Formula & Symmetry & Case & Method & Remark & Result \\
\hline
As1 F6 K1(0 0 1) surface & C2/m, No. 12 & d_slab = 4.2 Å & HSE06 & - & calculated smallest valence-to-conduction band gap at the same k-point 8.629 eV \\
HfPd9Sn2 & P4/mmm & As substituting for Sn, 1 in 4 & vdW-DF2 & doubtful: it includes the strain energy of another functional's geometry & ΔE_sub 1.25 eV \\
Sc3Pd2In3 & P-62m & (10-10) surface, 6.4 Å film & HSE06 & doubtful: it includes the strain energy of another functional's geometry & γ_surf 1.51 J/m^2 \\
Eu2 Ir1 Pt3 & R-3m, No. 166 & - & r²SCAN & - & calculated VBM–CBM gap 0.00 eV \\
CoAu8 & I4/mmm & - & GGA-PBEsol & not the ground state & magnetic moment per atom 0.19 Bohr magnetons per atom \\
Mg2 O4 Si1 & Fddd, No. 70 & In_{Si}, sublattice concentration 1/4 & GGA-PBEsol & - & total magnetic moment per cell 1 μB; maximum spin magnetic moment on a single atom 0.124 μB \\
Ag2 Sn1 & I4/mmm, No. 139 & - & HISS+SOC & doubtful & average Fermi velocity 11.87 10⁵ m/s \\
Ca1 K2 S4 Sn2(1 0 0) surface & C2/m, No. 12 & d_slab = 6.5 Å & HSE06 & - & calculated VBM–CBM gap 2.29 eV \\